Computed values

| crystal | case | functional | remark | result |
|---|---|---|---|---|
| a 5-layer stack of WS2 in AbA BcB AbA BaB AbA stacking | sites lettered from the bottom, anions in capitals | rev-vdW-DF2 | not checked against measurements | valence band maximum relative to the vacuum above -5.343 eV; conduction band minimum relative to the vacuum above -4.287 eV |
| 4L-MoSe2 in the AbA-BcB-CbC-AcA configuration | sites lettered from the bottom, anions in capitals | optB86b-vdW | not checked against measurements | valence band maximum relative to the vacuum above -5.165 eV; conduction band minimum relative to the vacuum above -4.202 eV |
| an antiparallel bilayer of ZrS2 on GaSe in AbbA CbA stacking | sites lettered from the bottom, anions in capitals, strained to a common lattice | HSE06 on r²SCAN+rVV10 geometries | not checked against measurements | valence band maximum relative to the vacuum above (at 0.17 of the way from Γ to K) -6.288 eV; share of the valence band maximum on layer 1 from the bottom 91 %; share of the valence band maximum on layer 2 from the bottom 9 %; conduction band minimum relative to the vacuum above (at M) -5.051 eV; share of the conduction band minimum on layer 1 from the bottom 1 %; share of the conduction band minimum on layer 2 from the bottom 99 % |
| AbA/BaB/AcA/CbC/BcB-stacked 5-layer WSe2 | sites lettered from the bottom, anions in capitals | optB86b-vdW | not checked against measurements | valence band maximum relative to the vacuum above -5.087 eV; conduction band minimum relative to the vacuum above -4.040 eV |
| 4-layer stack of H-MoTe2 in AbA CaC BcB CbC stacking | sites lettered from the bottom, anions in capitals | optB86b-vdW | not checked against measurements | valence band maximum relative to the vacuum above -4.915 eV; conduction band minimum relative to the vacuum above -4.085 eV |
| AbA–BcB stacking of bilayer MoSSe with its Se-Mo-S sheets in Se-to-Se contact | sites lettered from the bottom, anions in capitals | r²SCAN+rVV10 | not checked against measurements | valence band maximum relative to the vacuum above (at Γ) -6.063 eV; share of the valence band maximum on layer 1 from the bottom 45 %; share of the valence band maximum on layer 2 from the bottom 55 %; conduction band minimum relative to the vacuum above (at 0.55 of the way from Γ to K) -4.611 eV; share of the conduction band minimum on layer 1 from the bottom 56 %; share of the conduction band minimum on layer 2 from the bottom 44 % |
| a 6-layer stack of MoS2 in AbA BcB AbA BcB AbA BcB stacking | sites lettered from the bottom, anions in capitals | LDA | not checked against measurements | valence band maximum relative to the vacuum above -5.441 eV; conduction band minimum relative to the vacuum above -4.656 eV |
| antiparallel-stacked SnSe2 bilayer in the AbC AcB configuration | under a vertical pressure of 2 GPa, sites lettered from the bottom, anions in capitals | optB86b-vdW | not checked against measurements | valence band maximum relative to the vacuum above -6.012 eV; conduction band minimum relative to the vacuum above -5.449 eV |
| MoS2(1L)/Ga2S3(1L) stack (polar Ga2S3, α-In2Se3 prototype) | 2×2 on √3×√3 cells, rotated by 30°, the polar layer strained to fit, the polar layer's dipole towards MoS2, which lies on its fourfold side | r²SCAN+rVV10 | not checked against measurements | valence band maximum relative to the vacuum above (at 0.50 of the way from Γ to K in the supercell's folded zone) -5.818 eV; share of the valence band maximum on layer 1 from the bottom 100 %; share of the valence band maximum on layer 2 from the bottom 0.00 %; conduction band minimum relative to the vacuum above (at K in the supercell's folded zone) -4.383 eV; share of the conduction band minimum on layer 1 from the bottom 0.00 %; share of the conduction band minimum on layer 2 from the bottom 100 % |
| two-layer WSe2/MoSSe heterostack (bottom to top: WSe2, then S-Mo-Se, on sites AbA BaB) | sites lettered from the bottom, anions in capitals, strained to a common lattice | optB86b-vdW | not checked against measurements | valence band maximum relative to the vacuum above -4.628 eV; conduction band minimum relative to the vacuum above -3.956 eV |
| a 4-layer stack of BN in Ab Ca Ac Ca stacking | sites lettered from the bottom, anions in capitals | optB86b-vdW | not checked against measurements | valence band maximum relative to the vacuum above -6.003 eV; conduction band minimum relative to the vacuum above -1.718 eV |
| monolayer HfSe2 on a polar monolayer of CuInP2Se6 | √3×√3 on 1×1 cells, rotated by 30°, the polar layer strained to fit, the polar layer's dipole away from HfSe2, which lies on its side without the Cu | HSE06 on r²SCAN+rVV10 geometries | not checked against measurements | valence band maximum relative to the vacuum above (at Γ in the supercell's folded zone) -6.108 eV; share of the valence band maximum on layer 1 from the bottom 0.00 %; share of the valence band maximum on layer 2 from the bottom 100 %; conduction band minimum relative to the vacuum above (at M in the supercell's folded zone) -4.827 eV; share of the conduction band minimum on layer 1 from the bottom 1 %; share of the conduction band minimum on layer 2 from the bottom 99 % |
| a bilayer of WSSe (Se-W-S from the bottom) on MoSSe (Se-Mo-S from the bottom) in AbA CaC stacking | sites lettered from the bottom, anions in capitals, strained to a common lattice | optB86b-vdW | not checked against measurements | valence band maximum relative to the vacuum above -5.897 eV; conduction band minimum relative to the vacuum above -5.088 eV |
| two-dimensional CuInP2S6 monolayer of the CuInP2S6 type | at -1% biaxial strain, relaxed from a polar start, dipole pointing up | r²SCAN+rVV10 | not checked against measurements | valence band maximum relative to the vacuum above (at Γ) -5.935 eV; conduction band minimum relative to the vacuum above (at Γ) -3.772 eV |
| AbbA CaB-stacked parallel SnS2-on-GaSe heterobilayer | sites lettered from the bottom, anions in capitals, strained to a common lattice | HSE06 on r²SCAN+rVV10 geometries | not checked against measurements | valence band maximum relative to the vacuum above (at 0.24 of the way from Γ to K) -6.330 eV; share of the valence band maximum on layer 1 from the bottom 94 %; share of the valence band maximum on layer 2 from the bottom 6 %; conduction band minimum relative to the vacuum above (at M) -5.046 eV; share of the conduction band minimum on layer 1 from the bottom 1 %; share of the conduction band minimum on layer 2 from the bottom 99 % |
| parallel bilayer of MgCl2 on H-MoTe2 in AbA CaB stacking | sites lettered from the bottom, anions in capitals, strained to a common lattice | rev-vdW-DF2 with spin-orbit coupling | not checked against measurements | valence band maximum relative to the vacuum above (at K) -4.818 eV; share of the valence band maximum on layer 1 from the bottom 100 %; share of the valence band maximum on layer 2 from the bottom 0.00 %; conduction band minimum relative to the vacuum above (at K) -3.891 eV; share of the conduction band minimum on layer 1 from the bottom 100 %; share of the conduction band minimum on layer 2 from the bottom 0.00 % |